Calculated properties

With r2SCAN+rVV10, we obtain for rubidium lanthanum cerium telluride (Rb3LaCe2Te6) [C2/m, No. 12] a density of states effective mass for electrons of 22 m_e, a Nc at 300 K of 2.5e+21 cm^-3, an energy separation to the next conduction band of the same spin of 0.00 eV, a hole DOS mass mdh of 29 m_e, a valence-band effective DOS at 300 K of 3.9e+21 cm^-3 and a ΔE to next VB (same spin) of 0.82 eV.

Calculations on potassium sodium lead oxide (K3NaPb2O6) [C2/m, No. 12] with r2SCAN yield an enthalpy of formation of -1.44 eV/atom.

With r2SCAN, we obtain for yttrium hafnium arsenide (Y5HfAs6) [C2/m, No. 12] a volume per atom of 23.6 Å³ per atom.

With r2SCAN, we obtain for EuInN [P4/nmm] a volume-normalized absorption cross section of a small nanosphere in water (400–700 nm) of 34 μm²/μm³ and a volume-normalized absorption cross section of a small nanosphere in water (700–1350 nm) of 5.4 μm²/μm³.

With r2SCAN+U, we obtain for lanthanum scandium vanadium oxide (La2ScVO6) [P2_1/c, No. 14] an effective mass of electrons of 2.10 m_e.

Calculations on CaTiGeO5 [C2/c, No. 15] with r2SCAN yield an enthalpy of formation of -2.86 eV/atom.

With r2SCAN, we obtain for K2Co2PdSe4 [Fmmm] an effective mass of electrons of 0.85 m_e.

Calculations on AuSCl3 [C2/c] with r2SCAN+rVV10 yield a volume per atom of 29.2 Å³ per atom.

With HSE06, we obtain for EuInCl3 [Cmcm] a calculated band gap of 2.32 eV.

With r2SCAN, we obtain for lithium praseodymium germanide (LiPrGe) [P-62m, No. 189] a Pr 5d partial density of states at the Fermi level per eV per Pr atom of 0.026, a Ge 4s partial density of states at the Fermi level per eV per Ge atom of 0.00 and a Ge 4p partial density of states at the Fermi level per eV per Ge atom of 0.037.

Calculations on CaZn2(BO3)2 [P-3, No. 147] with r2SCAN+rVV10 yield an electric field gradient Vzz at Ca of -2.13 ×10²¹ V/m², a Ca quadrupolar asymmetry parameter ηQ of 0.00, a Ca quadrupolar coupling magnitude of 2.11 MHz, a highest NQR transition frequency for Ca of 0.451 MHz, an electric field gradient Vzz at Zn of 17.5 ×10²¹ V/m² and a Zn quadrupolar asymmetry parameter ηQ of 0.00.

Calculations on cesium rubidium gold oxide (CsRb2AuO) [P4/mmm, No. 123] with r2SCAN+rVV10 yield a volume-normalized absorption cross section of a small nanosphere in water (400–700 nm) of 2.6 μm²/μm³ and a volume-normalized absorption cross section of a small nanosphere in water (700–1350 nm) of 1.9 μm²/μm³.

With r2SCAN, we obtain for Ti2NbNi2 intermetallic [P4/mbm, No. 127] an imaginary part of the interband dielectric function at 3 eV of 19 and an imaginary part of the interband dielectric function at 5 eV of 10.

Calculations on Sr5OS4 [I4, No. 79] with r2SCAN+rVV10 yield an enthalpy of formation of -2.52 eV/atom.

Experimentally, MgMnF4 (phase not stated) has a refractive index of 1.42 (at 589 nm, middle principal value) and a refractive index of 1.452 (at 589 nm, greatest principal value). Calculations on magnesium manganese fluoride (MgMnF4) [Cmmm, No. 65] with r2SCAN+U shifted to the HSE06 gap yield an index of refraction along a at a wavelength of 589 nm of 1.44, a RI at 589 nm (along b) of 1.43 and a n (E ∥ c, λ = 589 nm) of 1.45.

Calculations on gallium chromium vanadium telluride (GaCr3VTe8) [R3m, No. 160] with r2SCAN+rVV10 yield a volume scaling exponent of the magnetic moment of 0.58 and a bulk modulus −V(∂P/∂V) of 45.3 GPa.